When a (111) film of YbIn3 (about 8 Å thick, with Sn for the outermost In) is calculated with GGA-PBEsol, the work function φ is 4.0 eV. We ran AM05 on the (1 0 0) surface plane of BaRu$_{2}$Ge$_{2}$ [#70] (9.5 Å thick film) and found that its work function φ is 3.2 eV. When the (0 1 0) surface plane of CaNbBi$_{2}$O$_{8}$ [#65] (10.7 Å thick film) is calculated with vdW-DF-cx, the work function φ is 6.1 eV. When the (0 1 0) surface plane of La$_{2}$AgSi [#11] (6.6 Å thick film) is calculated with mBEEF, the work function φ is 2.9 eV. We ran GGA-PBEsol on the (1 1 0) surface plane of WMoSi$_{2}$ [#99] (6.7 Å thick film) and found that its work function φ is 4.6 eV. We ran DFT-LDA on the (110) surface of fluorite-type PtSn2 [Fm-3m] (4.6 Å film) and found that its work function φ is 4.7 eV. When the (0 0 1) surface plane of Hf$_{2}$CrN$_{3}$ [#71] (9.2 Å thick film) is calculated with r2SCAN meta-GGA, the work function φ is 3.8 eV. We ran PBEsol+D3(BJ)-ATM on a (100) film of Zr2AlSi2 (about 8 Å thick (on the ordered crystal's own axes), with In for the outermost Al) and found that its work function φ is 4.3 eV. We ran BEEF-vdW on a film with its surfaces parallel to the (110) planes of LaCu$_{2}$ (approx. thickness 13 Å, Ge instead of the outermost Cu) and found that its work function φ is 3.8 eV. We ran r2SCAN+SOC on the (110) surface of HfPd2In [P4/mmm] (9.5 Å film) and found that its work function φ is 4.2 eV. We ran GGA-PBEsol on the (101) surface of AgCu [P4/nmm] (8.3 Å film) and found that its work function φ is 4.4 eV. We ran GGA-PBEsol on the (1 1 0) surface plane of ZrTi$_{2}$Ru$_{3}$ [#123] (6.6 Å thick film) and found that its work function φ is 4.5 eV. When the (111) surface of Pd6Zn2B [Fm-3m] (9.1 Å film) is calculated with WC, the work function φ is 4.7 eV. When the (10-10) surface plane of MgScPt [#189] (6.1 Å thick film) is calculated with HSE06 hybrid DFT, the work function φ is 3.5 eV. When the (10-10) surface plane of Pt$_{3}$Cu$_{2}$ [#164] (7.0 Å thick film) is calculated with DFT-LDA, the work function φ is 5.4 eV. We ran vdW-DF3-opt2 on the (010) surface of ZrPdSn [Pnma] (4.5 Å film) and found that its work function φ is 4.6 eV.